Computed values

cubic molybdenum [Im3̄m, no. 229], free-standing 0.22 nm thick (110) film, conduction along [001] at 300 K, thickness of 1 atomic plane | PBEsol on rescaled r2SCAN geometries (remark: not checked against measurements; the relaxation wasn't fully converged; functionals differ widely on its moments) | Sharvin conductance per unit width: 11.1 G₀/nm | area-specific ballistic conductance G_bal/A: 3.89 ×10¹⁵ S/m² | ballistic conductance per unit area normalised by its bulk value: 2.96 | CRTA conductivity divided by the bulk value at identical τ: 2.37
cubic copper [Fm3̄m, no. 225], free-standing 0.83 nm thick (111) film, 4 ML, T = 300 K, I ∥ [101̄] | r²SCAN (remark: not checked against measurements) | Sharvin conductance per unit width with EF shifted by -0.2 eV: 12.9 G₀/nm | Sharvin conductance per unit width with EF shifted by -0.1 eV: 13.0 G₀/nm | Sharvin conductance per unit width with EF shifted by +0.1 eV: 13.2 G₀/nm | Sharvin conductance per unit width with EF shifted by +0.2 eV: 13.4 G₀/nm
orthorhombic dinickel silicide [Pnma, no. 62], free-standing 0.49 nm thick (100) film, 12-layer slab, Ni-terminated on both sides, outermost Ni–Ni interlayer spacing 0.63 Å before relaxation, transport along [001] at 300 K | PBEsol on rescaled r2SCAN geometries (remark: not checked against measurements) | Sharvin conductance per unit width: 5.37 G₀/nm | area-specific ballistic conductance G_bal/A: 0.844 ×10¹⁵ S/m² | ballistic conductance per unit area normalised by its bulk value: 1.38 | CRTA conductivity divided by the bulk value at identical τ: 1.08
Pt [Fm-3m], free-standing 0.39 nm thick (100) film, 2 atomic layers, 300 K, current along [011] | PBEsol + non-self-consistent spin-orbit coupling (remark: not checked against measurements) | Sharvin conductance per unit width with EF shifted by -0.2 eV: 6.22 G₀/nm | Sharvin conductance per unit width with EF shifted by -0.1 eV: 6.56 G₀/nm | Sharvin conductance per unit width with EF shifted by +0.1 eV: 5.70 G₀/nm | Sharvin conductance per unit width with EF shifted by +0.2 eV: 5.31 G₀/nm
Nb [Im-3m], free-standing 0.67 nm thick (111) film, 7 atomic layers, 300 K, current along [1-21] | PBEsol + non-self-consistent spin-orbit coupling on rescaled r2SCAN geometries (remark: not checked against measurements; functionals differ widely on its moments) | Sharvin conductance per unit width with EF shifted by -0.2 eV: 7.15 G₀/nm | Sharvin conductance per unit width with EF shifted by -0.1 eV: 5.49 G₀/nm | Sharvin conductance per unit width with EF shifted by +0.1 eV: 6.27 G₀/nm | Sharvin conductance per unit width with EF shifted by +0.2 eV: 6.30 G₀/nm
cubic nickel disilicide [Fm3̄m, no. 225], free-standing 1.24 nm thick (111) film, 12-atomic-layer slab, both surfaces Si-terminated, unrelaxed spacing of 0.78 Å to the subsurface Ni layer, ordered Cl adlayer (8 atoms/nm²) on the top surface, T = 300 K, transport along [101̄] | RPBE on rescaled r2SCAN geometries (remark: not checked against measurements) | Sharvin conductance per unit width with EF shifted by -0.2 eV: 8.09 G₀/nm | Sharvin conductance per unit width with EF shifted by -0.1 eV: 7.37 G₀/nm | Sharvin conductance per unit width with EF shifted by +0.1 eV: 8.44 G₀/nm | Sharvin conductance per unit width with EF shifted by +0.2 eV: 8.88 G₀/nm
hexagonal cobalt [P6₃/mmc, no. 194], free-standing 0.74 nm thick (11-20) film, 6 ML, T = 300 K, I ∥ [0001] | RPBE on rescaled PBEsol geometries (remark: not checked against measurements) | Sharvin conductance per unit width: 9.61 G₀/nm | area-specific ballistic conductance G_bal/A: 0.987 ×10¹⁵ S/m² | ballistic conductance per unit area normalised by its bulk value: 0.739 | CRTA conductivity divided by the bulk value at identical τ: 0.846 | ratio of majority-spin to total ballistic conductance: 49 %
tetragonal copper dialuminide [I4/mcm, no. 140], free-standing 0.99 nm thick (110) film, 9-layer slab, Al-terminated on both sides, outermost Al–Al interlayer spacing 1.35 Å before relaxation, ordered F adlayer on the top surface at 4.9 atoms/nm², transport along [11̄1̄] at 300 K | PBEsol on rescaled r2SCAN geometries (remark: not checked against measurements) | Sharvin conductance per unit width: 7.87 G₀/nm | area-specific ballistic conductance G_bal/A: 0.615 ×10¹⁵ S/m² | ballistic conductance per unit area normalised by its bulk value: 0.626 | CRTA conductivity divided by the bulk value at identical τ: 0.416 | ballistic conductance normalized to the clean-film value in the same crystallographic direction: 0.635